formula & system & theory & remark & effective electron–electron correlation energy U [eV] \\
\hline
substitutional N at the O site in low-density amorphous InGaZnO₄ (ρ = 4.75 g/cm³) & parent site O, CN = 3: Ga (1.82 Å), In (2.07 Å), In (2.17 Å) & HSE06 (relaxed in HSE06) & a learned potential made the glass; not checked against measurements, and a related check on crystals missed; one site in one model & 1.24 \\